| crystal | symmetry | system | theory | remark | result |
|---|---|---|---|---|---|
| α-Al2O3 | R-3c | Be migration by the vacancy mechanism, path: the lowest for long-range travel within one plane, on Al's site, paired with a vacancy of Al, charge -4 | r²SCAN | the pair may not be bound; a rival form or path lies close; not checked against measurements | ΔP_min, lowest principal value of the transition-state elastic dipole tensor less the orientational average of the ground-state one (P > 0 for expansion) -1.9 eV; intermediate principal value of the saddle-point elastic dipole tensor relative to the orientation-averaged ground state (positive = expansive) 8.1 eV; highest principal value of the activation elastic dipole tensor (saddle point minus orientation-averaged ground state, positive for expansion) 19.8 eV |
| Si(001)-2×1 with H background coverage around the reaction site and one Ge atom just beneath that site | - | reaction SiH2Cl2(g) → SiH2Cl* + Cl* (dissociative adsorption) at the two atoms of one dimer (bare Si and bare Si), 2.36 nm² simulation cell | r²SCAN+rVV10 | this method missed its lab check on barriers | E_a (relative to the adsorbed state) 0.07 eV; ΔE‡ measured from the infinitely separated reactants -0.32 eV; reverse barrier 2.08 eV; overall energy barrier (largest rise from any state to a later one) 0.07 eV |
| one P atom replacing one Sc atom 4.8 Å under the Sc-terminated (010) face of ScSi | - | axes c < a < b, P relaxes off the site | r²SCAN+rVV10 on rescaled rev-vdW-DF2 geometries | the same calculation in rev-vdW-DF2 missed its lab check on pure metals | substitution energy of P for Sc (P referenced to gas-phase PH3 minus 3/2 H2, Sc to solid Sc) 2.98 eV |
| gaseous GaEt | - | name: ethylgallium | ωB97M-V//ωB97X-D3(BJ) | - | C 2p component of the MO emptied upon vertical ionization 37 %; Ga 4p component of the MO emptied upon vertical ionization 26 %; Ga 4s component of the MO emptied upon vertical ionization 23 %; H 1s component of the MO emptied upon vertical ionization 6 %; weight of the vertical-ionisation hole orbital outside the span of the occupied free-atom shells 5 %; hole-orbital RMS radius (vertical ionisation) 1.9 Å |
| a-MoO3 surface (4.1 OH nm⁻²) representing the native oxide of molybdenum | - | reaction Ru(tmm)(CO)3 → Ru(tmm)(CO)2* + CO (Ru(tmm)(CO)3 = tricarbonyl(trimethylenemethane)ruthenium) at a full inhibitor layer of 3-hexyne (bound by hexyne + H* → C6H11*; 2.7 per nm²), 10 Pa gas pressure, 1.46 nm² cell | transition-state theory on optB88-vdW//r²SCAN+rVV10 | not checked against measurements; one patch of a glass that a learned potential made; with estimated vibrations | k_B T² d ln k_des/dT for the gaseous product at 250 °C 0.16 eV; base-10 logarithm of the product desorption rate constant in s⁻¹ at 250 °C 12.4 |
| free-standing (111) slab of monoclinic (P21/c) Hf0.5Zr0.5O2 with 5 cation layers | - | alternating planes of hafnium and zirconium, oxygen atoms added as peroxide, 1 on each face per 49 Å² cell | r²SCAN+rVV10 | not checked against measurements | interlayer spacing between cation layers 1 and 2 (numbered from the surface with the higher vacuum level) 2.817 Å; interlayer spacing between cation layers 2 and 3 (numbered from the surface with the higher vacuum level) 2.834 Å; interlayer spacing between cation layers 3 and 4 (numbered from the surface with the higher vacuum level) 2.833 Å; interlayer spacing between cation layers 4 and 5 (numbered from the surface with the higher vacuum level) 2.821 Å |
| Al | Fm-3m, cubic | Cu_Al + O_i defect complex, 108 atoms in the defect-free supercell | r²SCAN | not checked against measurements; may not be converged with the k-mesh; only an order of magnitude, with no vibrational entropy | log₁₀ K_pair at 100 °C (dilute-limit equilibrium ratio of pair concentration to the product of isolated-solute concentrations, all per host atom) 1.7; log₁₀ K_pair at 400 °C (dilute-limit equilibrium ratio of pair concentration to the product of isolated-solute concentrations, all per host atom) 1.5 |
| Mg/Mo co-substituted wurtzite AlN with cation-site fractions of 6.25% Mg and 2.08% Mo | - | fully relaxed, single Al44Mg3MoN48 SQS | r²SCAN | - | c-axis longitudinal speed of sound under open-circuit conditions 10.51 km/s |
| amorphous multicomponent oxide with In, Ga and Zn cations in a mole ratio of 4:2:3 | - | Zn atom (bonded to 4 O; 3.11 Å from the defect) at an O vacancy (charge +2; the missing O was bonded to 1 In, 2 Ga and 1 Zn; nearest metals In at 2.2 Å, Ga at 2.2 Å, Ga at 2.4 Å, Zn at 3.1 Å and Ga at 3.2 Å) | HSE06 on r²SCAN geometries | such values missed their lab check; a learned potential made the glass; the structure isn't a minimum in HSE06 | C_Q(⁶⁷Zn) 23.8 MHz |
| PdLa | Cmcm, orthorhombic | - | r²SCAN + SOC | not checked against measurements | aa component of the squared intraband plasma frequency, (ħω_p,aa)² 22.3 eV²; bb component of the squared intraband plasma frequency, (ħω_p,bb)² 16.6 eV²; (ħω_p,c)² 29.7 eV² |
| Hf0.5Zr0.5O2 in space group Pca2₁ (No. 29) | - | single-domain (011) epitaxial film at -3% in-plane biaxial strain, single Hf16Zr16O64 SQS, 1 ∥ long axis, 3 ∥ polarization defined relative to the fluorite phase | LDA | not checked against measurements | 33 component of the piezoelectric stress tensor e -2.10 C/m2; 31 component of the piezoelectric stress tensor e -0.60 C/m2; 32 component of the piezoelectric stress tensor e -1.39 C/m2; 15 component of the piezoelectric stress tensor e 0.08 C/m2; 24 component of the piezoelectric stress tensor e 1.09 C/m2 |
| amorphous multicomponent oxide with In, Ga and Zn cations in a mole ratio of 1:3:2 | - | O vacancy holding two H (charge +1; as two H on metals; the missing O was bonded to 1 In, 1 Ga and 2 Zn; nearest metals Ga at 1.7 Å, Zn at 1.9 Å, Zn at 2.3 Å, In at 2.8 Å and Zn at 3.5 Å) | HSE06 on r²SCAN geometries | not checked against measurements; a learned potential made the glass; this form is never the stable one in HSE06 | square root of the second central moment of the full EPR spectrum due to In, Ga and H hyperfine interactions 20.2 mT; overall ESR hyperfine broadening from In, Ga and H nuclei (standard deviation σ, single dominant nucleus excluded) 3.6 mT; spin-density participation ratio normalised to a cell of about 170 atoms 0.019 |
| bare Cu(111) | - | ordered monolayer of the alkyne C20H38 (R-C≡CH → RCC* + ½ H2, R = octadecyl) | rev-vdW-DF2 | not checked against measurements; a small difference, which magnifies errors | incremental reaction energy per added molecule (3.64 → 4.55 nm⁻², negative if exothermic) -2.0 eV; incremental reaction energy per added molecule (4.55 → 5.21 nm⁻², negative if exothermic) -2.1 eV |
| CHCH2CCCHCHC* + O* -> CHCHCCCHCHC* + OH* on Ir (211) | - | - | r²SCAN+rVV10//rev-vdW-DF2 | not checked against measurements | ΔE of reaction with adsorbates at infinite separation -0.11 eV |
| amorphous ternary oxide containing gallium and zinc in a mole ratio of 1 to 5 | - | Zn atom (bonded to 3 O; to 4 O without the defect; 1.92 Å from the defect) at an O vacancy (charge 0; the missing O was bonded to 4 Zn; nearest metals Zn at 1.4 Å, Zn at 1.9 Å, Zn at 1.9 Å, Ga at 3.3 Å and Zn at 3.5 Å) | r²SCAN | such values missed their lab check; a learned potential made the glass | C_Q(⁶⁷Zn) 9.5 MHz; EFG asymmetry parameter η 0.36 |
| supported Ru_5 cluster on a single layer of WS2 | - | most stable 3D or vertical isomer | r²SCAN+rVV10 | - | minimum intra-cluster Ru-Ru bond length 2.25 Å; minimum distance to surface S atoms 2.18 Å; net Bader charge of the cluster 0.81 e; m_s of the cluster (Hirshfeld, net) 5.4 μB; E_adh, frozen free-cluster reference (positive = bound) 5.89 eV |